Task: estimate the RPBE result for a single hafnium adatom at the B-type step edge, with its triangular microfacet, on titanium (0001) (remark: the same calculation in r2SCAN+rVV10 missed its lab check on metal adatoms; the adatom is metastable, as it's lower once it enters or rearranges the surface).
Answer: adsorption energy at the step's foot, from the free atom (negative if bound) -5.627 eV

Task: estimate the rev-vdW-DF2 result for the reaction SiH3N(CH3)2* → SiH2N(CH3)2* + H* on Si-terminated tetragonal WSi2(112) precovered with 12.9 O per nm² (1.24 nm² cell) (remark: the surface itself rearranges; may include a further rebuilding of the surface).
Answer: Si-H distance in the transition state (breaking bond) 2.04 Å, magnitude of the transition state's imaginary frequency (rigid slab) 1116 cm-1, net Bader charge on the adsorbate in the transition state -0.42 e and zero-point correction to the forward barrier -0.08 eV

Task: estimate the ωB97M-V/SMD//B3LYP-D4 result for the aqueous-phase oxidation of the germanium–silicon bond in GeH₂(OH)-SiH₃ (a model cluster for SiGe) using H₂O₂ as the oxidant along with HCl (nonconcerted oxidation, 3 additional explicit H₂O, 1 M preformed etchant complex) (remark: this method missed its lab check; the change with temperature is unreliable; ωB97M-V's barriers for Ge and SiGe are far above those from measured etch rates).
Answer: Gibbs energy barrier at 80 °C (largest rise from the reactants or any minimum reached first) 96.3 kJ/mol and log10 of the Eyring rate per bond in s⁻¹ (80 °C, 1 mol/L of preassociated etchant) -1.4

Q: What does HSE06 give for N replacing O paired with N replacing O (N_O–N_O) in zircon-type O₄SiZr (charge +1, spin 1/2, about C1 symmetry, nucleus: Zr with 6 O at 2.06 to 2.42 Å and 2 N at 2.16 to 2.25 Å, 2.16 Å from the atom with the most spin) (remark: a lower, rearranged state exists; the isotropic part is numerically unsure by about 3 MHz; the isotropic part lacks core polarization)?
A: The principal ⁹¹Zr hyperfine value (smallest in size) is 3.57 MHz, the principal ⁹¹Zr hyperfine value (middle in size) is 10.8 MHz and the principal ⁹¹Zr hyperfine value (largest in size) is 11.6 MHz.

Task: estimate the r2SCAN result for a Ga atom (bonded to 4 O; 2.52 Å from the defect) at interstitial H (charge +1; as a hydroxyl; nearest metals Ga at 2.5 Å, Ga at 2.5 Å, Zn at 2.9 Å, In at 3.0 Å and In at 4.0 Å) in amorphous oxide with a metal composition of In:Ga:Zn = 1:2:1 (remark: such values missed their lab check; a learned potential made the glass; includes a lasting rearrangement of the glass).
Answer: quadrupole coupling C_Q of ⁷¹Ga 21.0 MHz and field-gradient asymmetry η 0.47

Q: What does r2SCAN give for an O atom (bonded to 2 Ga and 1 Zn; 2.82 Å from the defect) at an O vacancy holding one H (charge +1; as H on metal; the missing O was bonded to 1 Ga and 3 Zn; nearest metals Zn at 2.0 Å, Zn at 2.0 Å, Ga at 2.1 Å, Zn at 2.1 Å and Ga at 3.2 Å) in amorphous gallium-zinc oxide (1:1 Ga:Zn) (remark: such values missed their lab check; a learned potential made the glass)?
A: The quadrupole coupling C_Q of ¹⁷O is 5.46 MHz and the field-gradient asymmetry η is 0.60.

Task: estimate the r2SCAN+rVV10 result for the reaction B-N + H2S → B-SH + H-N of one molecule with one B-N bond in sp²-hybridized amorphous BN (reactant complex, one representative bond of original length 1.42 Å between the attacked B (bound to 3 N) and the leaving N (bound to 3 B, at 102° and 115° to the bond)) (remark: the glass is a bond-switching model).
Answer: distance from the attacked B to the leaving N 1.42 Å, distance from the attacked B to the molecule's S 3.87 Å, distance from the molecule's S to the transferred H 1.35 Å and distance from the leaving N to the transferred H 3.07 Å

Task: estimate the DD-r2SCAN result for O on C's site next to interstitial H in 4H-SiC [P63mc] (on the hexagonal site of C, net spin 0 μB at charge +3 and 1 μB at charge +2) (remark: one charge is never the lowest (negative U); the pair isn't bound at some charges; other motions may carry the capture; the carrier moves to other atoms on the way, and a lower barrier may exist; one vibration describes it poorly; such barriers missed their lab check, and real ones can be far lower).
Answer: Marcus capture barrier (electron capture at charge +3) 0.34 eV

Q: What does ωB97X-D3(BJ) give for the homogeneous gas reaction in which SiHCl₃ and GeH₄ swap ligands to yield SiH₂Cl₂ and GeH₃Cl?
A: The Si-H distance (new bond in the first product) is 1.47 Å, the Si-H Mayer bond order (new bond in the first product) is 0.94, the Hirshfeld charge on the Si in the first product is 0.35 e, the Ge-Cl distance (new bond in the second product) is 2.15 Å, the Ge-Cl Mayer bond order (new bond in the second product) is 1.01 and the Hirshfeld charge on the Ge in the second product is 0.33 e.

Task: estimate the r2SCAN result for GaP (space group F-43m) doped with 3.9×10²⁰ cm⁻³ Mg occupying 1.56% of the Ga sublattice (neutral dopants in a periodic supercell, undoped r2SCAN lattice parameters, without SOC) (remark: not checked against measurements).
Answer: Fermi level below the valence band edge (undoped host with as many holes in jellium) 0.137 eV

Task: estimate the HSE06 on r2SCAN geometries result for a Ga atom (bonded to 4 O; 3.89 Å from the defect) at an O vacancy holding one H (charge +1; as H on metal; the missing O was bonded to 3 Ga; nearest metals Ga at 1.7 Å, Ga at 2.7 Å, Ga at 2.8 Å, Ga at 3.1 Å and Ga at 3.4 Å) in amorphous gallium-zinc oxide (5:1 Ga:Zn) (remark: such values missed their lab check; a learned potential made the glass).
Answer: quadrupole coupling C_Q of ⁷¹Ga -18.4 MHz

Q: What does r2SCAN+rVV10 give for polar orthorhombic Hf₀.₅Zr₀.₅O₂ (space group 29) with cation-site Mg at 6.25% and compensating O vacancies on 3.12% of the O sublattice ((001) film, +2% biaxial strain, Hf₁₅Zr₁₅Mg₂O₆₂ SQS cell, homogeneous polarization switching via Pbcm with O crossing the cation planes)?
A: The mean travel of the anions relative to the cations is 0.764 Å and the effective charge of an anion over its travel is -2.04 e.

Task: estimate the r2SCAN result for InN (P63mc) with O on 1.39% of the N sites (4.5×10²⁰ cm⁻³) (periodic array of neutral dopants, at the undoped r2SCAN lattice) (remark: not checked against measurements).
Answer: mean linear lattice strain if the cell were freed 0.052 %, lattice strain along c if the cell were freed 0.077 %, lattice strain perpendicular to c if the cell were freed 0.040 % and linear lattice strain per dopant density 1.17 Å³

Q: What does r2SCAN+rVV10//rev-vdW-DF2 give for the reaction Ru(acac)2(CO)2(g) + AlCl3(g) + 7/2 H2(g) → RuAl(s) + CH3CCC(CH3)O(g) + CH3CHO(g) + CH3CCH(g) + 2 CO(g) + 3 HCl(g) + 2 H2O(g) (acac: acetylacetonate) (remark: this method missed its lab check, putting depositions too far uphill)?
A: The electronic reaction energy is 8.15 eV, the reaction free energy with each gas at 1 bar (200 °C) is 4.16 eV, the reaction free energy with each gas at 1 bar (300 °C) is 3.34 eV and the reaction free energy with each gas at 1 bar (400 °C) is 2.53 eV.

Q: What does ωB97M-V//r2SCAN+rVV10 give for the etch step *GaF2 + HF(g) → *GaF2-F + H (on 1 N) (HF splitting its H-F bond) on GaN(0001) with 75 % F coverage relative to top-layer Ga (1.05 nm² surface cell) (remark: not checked against measurements; other bonds change too; the polar slab has an unscreened field; the product isn't quite the equation's)?
A: The reaction energy (from the separated reactants to the product) is -0.31 eV.

Q: What does rev-vdW-DF2 give for the reaction HCOOH* → CHOH* + O* on Mo(110) precovered with 10.7 CO per nm² (1.12 nm² cell) (remark: not checked against measurements)?
A: The reaction energy (each species adsorbed separately) is -0.55 eV.